First-principles data

We ran transition-state theory on r2SCAN+rVV10 with PBEsol's prefactor on a Ru adatom on Ir(110) (remark: this method missed its lab check on barriers; the program warned about an electronic state; functionals disagree on its spin; the slab's magnetism may be an artefact) and found that its per-path rate constant for hopping in the lowest-barrier direction at 25 °C is 0.00032 s⁻¹, its per-path rate constant for hopping in the lowest-barrier direction at 100 °C is 0.43 s⁻¹, its per-path rate constant for hopping in the lowest-barrier direction at 250 °C is 1600 s⁻¹ and its per-path rate constant for hopping in the lowest-barrier direction at 400 °C is 150000 s⁻¹. We ran r2SCAN+rVV10 on a freestanding (11-20)-oriented α-Al2O3 (corundum structure, R-3c) film 2 cation layers thick (4.8 x 4.8 x 13.0 Å reference cell for hkl, uncovered surfaces) (remark: not checked against measurements; it may have no barrier to the lower form; only metastable) and found that its ECoN in cation layer 1 from the surface (mean of both sides) is 4.6. When an O atom (bonded to 2 In and 2 Zn; 3.23 Å from the defect) at an O vacancy holding one H (charge +1; as H on metal; the missing O was bonded to 2 In and 1 Zn; nearest metals In at 2.1 Å, In at 2.1 Å, Zn at 2.2 Å, In at 3.2 Å and Zn at 3.2 Å) in amorphous In-Ga-Zn-O (In:Ga:Zn = 5:1:3) is calculated with r²SCAN (remark: not checked against measurements; a learned potential made the glass; without the cell's charged background, about 0.2 eV higher per unit of positive charge; with the core hole its sign may differ), the O 1s XPS binding energy shift (initial-state approximation) referenced to the mean of all O sites in the defect-free film is -0.42 eV and the O 1s binding energy shift in the initial-state approximation, relative to the same atom without the defect is -0.01 eV. We ran CCSD(T)//ωB97X-D3(BJ) on dissociative electron attachment to gas-phase (CF3)2CHOH yielding rearranged CF3CHOH⁻ and CF3 (parent molecule: hexafluoroisopropanol) (remark: not checked against measurements) and found that its Eth (thermochemical, 0 K) is 1.47 eV. We ran r2SCAN+rVV10 on a full inhibitor layer of aniline (bound by aniline → C6H6N* + ½ H2) on (0001) face of ruthenium with atomic oxygen adsorbed in one of every four hcp hollows (2×2 periodicity) (1.76 nm² supercell, coverage of 4.0 molecules/nm²) (remark: some protons have moved) and found that its projected vdW area of the molecules per unit surface area, overlaps counted once is 0.94, its maximum pinhole diameter is 1.1 Å and its mean height of the topmost atoms of the molecules above the surface is 4.9 Å. When the aqueous cleavage of the Si-C bond of Si(OSiH3)(OH)2-CH3 (a cluster model of a low-k organosilicate) by water (3 further explicit waters, in pure water, associative path) is calculated with PBE0-D3(BJ)/SMD//B3LYP-D4 (remark: this method missed its lab check; a lower path may exist), the Gibbs energy of activation at 25 °C taken as the largest increase from the reactants or any preceding minimum is 193.4 kJ/mol and the log10 k (Eyring, per bond, k in s⁻¹, 25 °C, pure water) is -21.1. We ran r2SCAN+rVV10 on a Ti interstitial (Ti_i) in 2H-tungsten disulphide and found that its r_min(Ti–S), charge state q = 0 is 2.46 Å. When an unsupported (-111) nanosheet comprising 5 cationic layers of m-HfO2 (P21/c) (1×2 in-plane supercell, unpassivated) is calculated with one-shot HSE06 on r2SCAN+rVV10 orbitals and geometries (remark: not checked against measurements; the k-mesh can miss a band edge), the IP (average of both sides) is 7.60 eV, the electron affinity averaged over both surfaces is 2.16 eV and the computed electronic band gap (counting any surface states) is 5.44 eV. We ran LDA on a periodic anatase TiO2/HfO2 (001) heterostructure (sublayers of 3 and 1 cation planes, respectively, stress-free P-421m structure) (remark: not checked against measurements) and found that its computed electronic band gap is 2.07 eV. When the gas-phase ion-pair formation e⁻ + tfac → CH3C(O)CHCO⁺ + CF3⁻ + e⁻ (parent molecule: the neutral radical of the trifluoroacetylacetonato ligand) is calculated with r2SCAN-D4//ωB97X-D3(BJ) (remark: not checked against measurements), the Eth (thermochemical, 0 K) is 8.87 eV. We ran PBEsol + Boltzmann transport on C40 tantalum disilicide (remark: the same calculation in r2SCAN missed its lab check) and found that its a-axis phonon-limited resistivity at 295 K is 39.9 μΩ-cm, its ρph along the c axis at 295 K is 22.2 μΩ-cm and its direction-averaged phonon-limited resistivity at 295 K is 31.6 μΩ-cm. We ran RPBE on a single Rh adatom at a B step (with a triangular microfacet), with Al in every second site of its edge, of Rh(111) (remark: the same calculation in r2SCAN+rVV10 missed its lab check on barriers; the adatom is metastable, as it's lower once it enters or rearranges the surface; the added element's arrangement is assumed) and found that its energy barrier for adatom hops across the upper terrace is 0.159 eV, its activation energy for adatom hopping along the foot of the step is 0.611 eV, its Ea for step descent by hopping (initial state at the upper step edge) is 0.671 eV, its Ehrlich–Schwöbel barrier via hopping (saddle-point energy at the step minus that on the terrace) is 0.156 eV, its activation energy for step descent via the exchange mechanism, starting at the upper edge is 0.242 eV and its saddle-point energy for step descent by exchange relative to the terrace-diffusion saddle point is -0.273 eV. When the gas-phase reaction Si(OEt)4 + H2S → Si(OEt)3(SH) + EtOH is calculated with transition-state theory on ωB97M-V//PBE0-D3(BJ) (remark: not checked against measurements; the barrier from the reactants' complex may be much higher), the base-10 logarithm of the per-molecule reaction rate in s⁻¹ at 200 °C and p(co-reactant) = 100 Pa is -12.1, the base-10 logarithm of the per-molecule reaction rate in s⁻¹ at 300 °C and p(co-reactant) = 100 Pa is -9.7 and the base-10 logarithm of the per-molecule reaction rate in s⁻¹ at 400 °C and p(co-reactant) = 100 Pa is -8.0. We ran r2SCAN on r2SCAN+rVV10 geometries on a surface N atom (bonded to 5 Ti, and to B of the adsorbate; 0.2 Å above the adsorbate-free surface's top heavy atom) beside intact adsorbed BCl3 on bare TiN(100) surface (adsorbed at an areal density of 0.86/nm²) and found that its N Bader charge (ground state) is -2.04 e and its Bader atomic charge q(N) in the core-hole final state, hole charge counted is -1.64 e. When a single tantalum atom adsorbed on the Si/Ta-terminated (110) face of Ta2Si in the CuAl2 structure (most stable termination, unreconstructed) is calculated with r2SCAN + transition-state theory with r2SCAN vibrations (remark: this method missed its lab check on pure metals' adatoms; its lowest form is Ta on Si's site plus Si adatom; this ideal face wouldn't be stable in equilibrium), the log10 D of the defect itself, not weighted by its concentration, in cm²/s at 300 °C along [001] is -21.4, the log10 of the surface-layer thickness–diffusivity product for mass transport (δD, cm^3 s^-1), 100 °C, along [001], at exact stoichiometry is -59.1, the log10 of the surface-layer thickness–diffusivity product for mass transport (δD, cm^3 s^-1), 300 °C, along [001], at exact stoichiometry is -41.8 and the log10 of the surface-layer thickness–diffusivity product for mass transport (δD, cm^3 s^-1), 400 °C, along [001], at exact stoichiometry is -37.0. We ran HSE06 on substitutional S on the Se site in freestanding 2H-WSe2 monolayer (remark: such sites, shapes and spins missed their lab check) and found that its net magnetic moment from spin at q = 0 is 0.0 μB, its separation between the S atom and its closest neighbour, W, for q = 0 is 2.40 Å and its QB(S) at q = 0 is -0.80 e.